Simulation summary

Ba3InAs3 in Pnma by DFT-r2SCAN => crystal density 5.24 g/cm^3, decomposition energy (negative if stable) -38 meV/atom, energy of cohesion 3.67 eV per atom
2Ha-tantalum(IV) selenide by r²SCAN+D4 => crystal density 8.29 g/cm^3, decomposition energy (negative if stable) -72 meV/atom, DOS at the Fermi level 0.44 per eV per atom; vs measured: density 8.66 g/cm³ (2H)
tetragonal AlKTe2 in I4/mcm, No. 140 by DFT-r2SCAN => crystal density 4.07 g/cm^3, decomposition energy (negative if stable) -68 meV/atom, energy of cohesion 3.21 eV per atom
rhombohedral Sc2Li4O5 in R3m, No. 160 by DFT-r2SCAN => crystal density 2.92 g/cm^3, decomposition energy (negative if stable) 72 meV/atom, energy of cohesion 5.43 eV per atom
tetragonal Ga2SiS in I-42d, No. 122 by rev-vdW-DF2 => crystal density 3.77 g/cm^3, decomposition energy (negative if stable) 58 meV/atom
tetragonal cobalt gallate in P4_122, No. 91 by DFT-r2SCAN => crystal density 6.10 g/cm^3, decomposition energy (negative if stable) 12 meV/atom, energy of cohesion 4.94 eV per atom
tetragonal Zr2YN3 in I4/mmm, No. 139 by r²SCAN+rVV10 => crystal density 6.82 g/cm^3, decomposition energy (negative if stable) 46 meV/atom, energy of cohesion 7.12 eV per atom, DOS at the Fermi level 0.25 per eV per atom
orthorhombic PdLa in Cmcm, No. 63 by DFT-r2SCAN => crystal density 7.96 g/cm^3, decomposition energy (negative if stable) -62 meV/atom, energy of cohesion 4.86 eV per atom, DOS at the Fermi level 0.71 per eV per atom
Mg5Rh3 in I4/mmm by r²SCAN+rVV10 => crystal density 5.67 g/cm^3, decomposition energy (negative if stable) 22 meV/atom, energy of cohesion 3.71 eV per atom, DOS at the Fermi level 0.28 per eV per atom
tetragonal V5Ge3 in I4/mcm, No. 140, non-spin-polarized by DFT-r2SCAN => crystal density 7.21 g/cm^3, energy of cohesion 4.79 eV per atom, DOS at the Fermi level 0.532 per eV per atom
monoclinic sodium monosilicide in C2/c, No. 15 by DFT-r2SCAN => crystal density 1.79 g/cm^3, decomposition energy (negative if stable) -62 meV/atom, energy of cohesion 2.94 eV per atom
orthorhombic FeHf3N in Cmcm, No. 63 by DFT-r2SCAN => crystal density 12.88 g/cm^3, decomposition energy (negative if stable) 32 meV/atom, energy of cohesion 6.58 eV per atom, DOS at the Fermi level 0.57 per eV per atom